{"compound": "HexSH adsorbed on bare monoclinic WO3(001)", "system": "molecularly adsorbed at 0.92 per nm²", "method": "r²SCAN+rVV10", "deformation energy of the surface [eV]": 0.21, "deformation energy of the adsorbate [eV]": 0.09, "interaction energy of the deformed adsorbate and surface [eV]": -1.72, "nonlocal dispersion term of the adsorption energy [eV]": -0.61}
{"compound": "gaseous Fe(NO)2", "system": "name: dinitrosyliron", "method": "CCSD(T)//ωB97X-D3(BJ)", "remark": "not checked against measurements", "adiabatic ionization energy [eV]": 7.50, "vertical electron affinity [eV]": 1.83}
{"compound": "ZnO in the P63mc structure containing 5.9×10²⁰ hafnium impurities per cubic centimeter on 1.39% of the zinc lattice positions", "system": "periodically doped with neutral impurities, r2SCAN cell parameters from before doping, excluding SOC", "method": "r2SCAN meta-GGA", "remark": "not checked against measurements", "calculated band gap of the undoped host [eV]": 1.232}
{"compound": "asymmetric (-3 0 -1)/(5 -3 4) grain boundary with a misorientation of 45° in C11b WSi2", "method": "RPBE", "remark": "not checked against measurements", "grain boundary energy [J/m²]": 1.8}